First-principles data

Q: What does r2SCAN give for Y$_{4}$Rh$_{3}$Au in P4/mmm?
A: The energy of formation is -0.86 eV per atom.

Q: What does r2SCAN give for Nd3InS6 in Pnnm?
A: The energy of formation is -2.00 eV per atom.

Task: estimate the r2SCAN result for Y$_{3}$Ag$_{2}$Al$_{3}$ in Cmcm.
Answer: energy of formation -0.45 eV per atom

Task: estimate the r2SCAN result for CaMgRh in P-62m.
Answer: energy of formation -0.39 eV per atom

Task: estimate the r2SCAN+U+rVV10 result for Mg$_{2}$NiI$_{6}$ in P$\bar{3}$1m.
Answer: energy of formation -0.90 eV per atom

Q: What does r2SCAN give for SrCa$_{2}$Au$_{3}$ in Cmmm?
A: The energy of formation is -0.79 eV per atom.

Q: What does r2SCAN give for Pd$_{14}$PtAg in Amm2?
A: The energy of formation is 0.01 eV per atom.

Q: What does r2SCAN give for Sr$_{4}$Pd$_{2}$Ag in Cm?
A: The energy of formation is -0.44 eV per atom.

Task: estimate the r2SCAN result for CsRbAu2Hg2 in P-3m1.
Answer: energy of formation -0.31 eV per atom

Task: estimate the r2SCAN+rVV10 result for C$_{18}$H$_{22}$N$_{4}$O$_{4}$ in P$\bar{1}$.
Answer: energy of formation -0.21 eV per atom

Task: estimate the r2SCAN result for Sr$_{3}$Cu$_{6}$Ga$_{5}$ in Immm.
Answer: energy of formation -0.27 eV per atom

Task: estimate the r2SCAN result for Co$_{2}$Pt in Cm.
Answer: energy of formation -0.05 eV per atom

Q: What does r2SCAN give for NaHS$_{3}$ in P2$_{1}$?
A: The energy of formation is -0.45 eV per atom.

Task: estimate the r2SCAN result for ZrPt$_{9}$Ga$_{2}$ in P4/mmm.
Answer: energy of formation -0.69 eV per atom

Q: What does r2SCAN give for PaMnH6 in R-3m?
A: The energy of formation is -0.26 eV per atom.

Task: estimate the r2SCAN result for YCu$_{2}$Zn$_{2}$ in I4/mmm.
Answer: energy of formation -0.26 eV per atom

Q: What does r2SCAN give for Ti4CuAl3 in Pmma?
A: The energy of formation is -0.35 eV per atom.

Q: What does r2SCAN give for Na$_{2}$CaZn$_{2}$S$_{4}$ in C2/m?
A: The energy of formation is -1.36 eV per atom.

Q: What does r2SCAN give for AcRuO4Br in C2/m?
A: The energy of formation is -1.89 eV per atom.

Q: What does r2SCAN+U give for Ba$_{2}$LaCo$_{2}$TaO$_{8}$ in P2/m?
A: The energy of formation is -2.83 eV per atom.

Task: estimate the r2SCAN result for AgIn$_{2}$S$_{3}$Cl in R$\bar{3}$m.
Answer: energy of formation -0.79 eV per atom

Task: estimate the r2SCAN+rVV10 result for C16H20N2O6 in P-1.
Answer: energy of formation -0.29 eV per atom

Q: What does r2SCAN+rVV10 give for C$_{35}$H$_{33}$NO$_{4}$S in P1?
A: The energy of formation is -0.10 eV per atom.

Task: estimate the r2SCAN+rVV10 result for KLiThBr6 in P-31c.
Answer: energy of formation -1.91 eV per atom

Task: estimate the r2SCAN result for Er$_{5}$O$_{4}$(SeO$_{3}$)$_{2}$Cl$_{3}$ in C2/m.
Answer: energy of formation -2.88 eV per atom

Task: estimate the r2SCAN+rVV10 result for AsP in P3m1.
Answer: energy of formation 0.07 eV per atom

Q: What does r2SCAN+rVV10 give for Cs6Au2I2Cl in C2/m?
A: The energy of formation is -1.12 eV per atom.

Task: estimate the r2SCAN result for La4Co2Ag in Cmcm.
Answer: energy of formation -0.05 eV per atom

Q: What does r2SCAN+rVV10 give for CeIn$_{2}$PuSe$_{4}$ in P2/m?
A: The energy of formation is -1.38 eV per atom.

Task: estimate the r2SCAN+rVV10 result for YZnCl$_{5}$ in C2/c.
Answer: energy of formation -2.12 eV per atom

Q: What does r2SCAN give for Na$_{3}$Sc(PO$_{4}$)$_{2}$ in C2/m?
A: The energy of formation is -2.75 eV per atom.

Q: What does r2SCAN give for MgPd$_{4}$Pt in Cmmm?
A: The energy of formation is -0.37 eV per atom.